First-principles data

[PET-MAD-S 1.6 (machine-learned potential)] ordered YGa₀.₇₅Al₀.₂₅ (#25), neutral Al-on-Y antisite defect (Al_Y) (next to 2 Al and 5 Ga), 32-atom cell, chemical potentials of the pure elements: energy of formation = 1.7 eV
[SCAN] Hf₄Sb₂AsP (#164), neutral As interstitial (Asᵢ), 32-atom cell, chemical potentials of the pure elements (remark: doubtful: it includes the strain energy of another functional's geometry): energy of formation = 3.0 eV
[AM05] Hf₄Ti₂Al₃C₃ (#15), neutral vacant C site (Va_C) (site 1 of 2), 24-atom cell, chemical potentials of the pure elements (remark: doubtful: it includes the strain energy of another functional's geometry): energy of formation = 3.2 eV
[DFT (PBEsol)] Pd₂SnTe₃Se₃ (#8), neutral vacant Se site (Va_Se) (next to 2 Pd and 1 Sn), 27-atom cell, chemical potentials of the pure elements: energy of formation = 1.1 eV
[DFT (r2SCAN)] Zr₂TaSnSe₈, neutral vacant Se site (Va_Se) (site 4 of 8) in a sheet, 36-atom cell, chemical potentials of the pure elements: energy of formation = 2.2 eV
[BEEF-vdW] Au4AgZn2Al (R-3m), neutral Al-on-Ag antisite, 32-atom cell, from the pure elements (remark: doubtful: it includes the strain energy of another functional's geometry): energy of formation = -0.5 eV
[hybrid DFT (HSE06)] Ga₃Al₂N₂P₃ (#8), neutral vacant Ga site (Va_Ga) (site 1 of 3), 30-atom cell, chemical potentials of the pure elements (remark: doubtful: it includes the strain energy of another functional's geometry): energy of formation = 4.0 eV
[PET-OMAD-S (machine-learned potential)] ordered Ta₀.₄₃₇₅Nb₀.₅₆₂₅ (#221), neutral vacant Nb site (Va_Nb) (next to 8 Nb), 32-atom supercell, Nb-rich conditions: energy of formation = 2.6 eV